With r²SCAN, we obtain for L10 TiGa in P4/mmm, no. 123 ((001)-plane biaxial strain: +2.4%, cell clamped out of plane) a theoretical E_gap of 0.0 eV.